{"compound": "IrPtPd2Si4", "space_group": "Pm, #6", "method": "DFT-PBE", "average distance from the Ir site to its 6 nearest neighbors [angstrom]": 2.471}
{"compound": "Ag3In3Sn2", "space_group": "Pmm2, #25", "method": "PET-OMAD-S (machine-learned potential)", "remark": "without LO-TO splitting", "highest optical phonon frequency at Γ [cm-1]": 150}
{"compound": "ordered SnSe1.25S0.75", "space_group": "Cm, #8", "method": "MACE-MPA-0+D3(BJ) (machine-learned potential)", "remark": "without LO-TO splitting", "highest optical phonon frequency at Γ [cm-1]": 285}
{"compound": "Ta3Co3Ge2Si", "space_group": "P-6, #174", "method": "DFT-PBEsol", "ΔHf [eV atom⁻¹]": -0.50}
{"compound": "PtS2", "system": "isolated sheet, at the lattice parameters of PtSe2", "method": "DFT-PBE", "electron affinity (EA) [eV]": 4.87}
{"compound": "MoPt", "space_group": "P-6m2", "system": "-3% biaxial strain in the (0001) plane", "method": "DFT (LDA)", "DOS within ~0.2 eV of EF [states/eV per atom]": 0.765, "average Fermi velocity [10⁵ m/s]": 5.881}
{"compound": "Ag3In", "space_group": "P-3m1", "system": "-1.2% biaxial strain in the (0001) plane", "method": "LAK", "DOS within ~0.2 eV of EF [states/eV per atom]": 0.277, "strain-induced change in total energy [meV per atom]": 1.937, "mean in-plane normal stress in the tension-positive convention [GPa]": -1.103}
{"compound": "Cr2Ni3O8", "space_group": "Cmce, #64", "method": "DFT-r2SCAN", "magnetization M [μB per atom]": 0.49}
{"compound": "W2Mo2Se7Te", "space_group": "P3m1, #156", "method": "PBE+D3(BJ)", "a [angstrom]": 3.305, "lattice constant c [angstrom]": 25.77, "ρ_calc [g/cm^3]": 8.445, "avg. NN distance rNN [angstrom]": 2.549, "distance from molybdenum to the closest atom in its first coordination shell [angstrom]": 2.523, "maximum distance from Mo to its first-shell neighbors [angstrom]": 2.699}
{"compound": "minium (Pb3O4)", "system": "+2% strain applied along the [100] axis", "method": "PET-OMAD-S (machine-learned potential)", "strain-induced change in total energy [meV per atom]": 0.399, "uniaxial stress (tension positive) [GPa]": 0.325}
{"compound": "ordered Cd0.5Hg0.5Te", "space_group": "R3m, #160", "method": "DFT-r2SCAN", "volume [A^3/atom]": 35.4}
{"compound": "FeCoNi6", "space_group": "R-3m, #166", "method": "PET-OMat-S (machine-learned potential)", "elastic stiffness coefficient c11 [GPa]": 313.6, "elastic stiffness coefficient c12 [GPa]": 148.8, "elastic stiffness coefficient c13 [GPa]": 86.46, "elastic stiffness coefficient c33 [GPa]": 376.3, "elastic stiffness coefficient c44 [GPa]": 20.26}
{"compound": "InGa2Al3N6", "space_group": "P3m1", "system": "-2.4% biaxial strain in the (11-20) plane", "method": "MACE-MPA-0 (machine-learned potential)", "volume [A^3/atom]": 11.4}
{"compound": "LiCdIn2", "space_group": "F-43m, #216", "system": "at the lattice parameters of LiMgIn2", "method": "DFT (LDA)", "remark": "doubtful", "DOS within ~0.2 eV of EF [states/eV per atom]": 0.461, "average Fermi velocity [10⁵ m/s]": 10.02}
{"compound": "ordered GaTe0.5Se0.5", "space_group": "P-6m2, #187", "method": "DFT (LDA)", "remark": "without LO-TO splitting", "highest optical phonon frequency at Γ [cm-1]": 302}
{"compound": "Fe5Co6Pt", "space_group": "Pmmm, #47", "method": "PET-OMat-S (machine-learned potential)", "remark": "without LO-TO splitting", "highest optical phonon frequency at Γ [cm-1]": 300}
{"compound": "Ba2ScGaO4F2", "space_group": "I4/mmm", "system": "+1% biaxial strain in the (110) plane", "method": "MACE-MPA-0 (machine-learned potential)", "strain-induced change in total energy [meV per atom]": 1.360, "mean in-plane normal stress in the tension-positive convention [GPa]": 1.508}
{"compound": "GaBP2", "space_group": "P-4m2, #115", "method": "DFT-PBE", "volume [A^3/atom]": 15.9}
{"compound": "L12 NiPt3", "space_group": "Pm-3m, #221", "method": "SCAN", "DOS within ~0.4 eV of EF [states/eV per atom]": 1.056, "highest spin moment of any atom [μB]": 1.073}
{"compound": "NaV2F7", "space_group": "Cmmm", "method": "DFT-r2SCAN", "magnetization M [μB per atom]": 0.00}
{"compound": "AuAlTe2", "space_group": "R3m, #160", "method": "DFT-PBE", "DOS within ~0.2 eV of EF [states/eV per atom]": 0.205, "average Fermi velocity [10⁵ m/s]": 3.318}
{"compound": "CoNiPI", "space_group": "P3m1, #156", "method": "DFT (LDA)", "remark": "doubtful", "DOS within ~0.2 eV of EF [states/eV per atom]": 0.665}
{"compound": "Ag2AuAsCl6", "space_group": "Fm-3m", "method": "PET-MAD-S 1.6 (machine-learned potential)", "minimum optical phonon frequency ω_min at the Γ point (imaginary modes negative) [cm-1]": -115.7}
{"compound": "BiSbO2Te2", "space_group": "Cmmm, #65", "system": "under 4.5 GPa pressure", "method": "DFT-PBE", "maximum distance from O to its first-shell neighbors [angstrom]": 2.269, "relative volume change [%]": -6.003}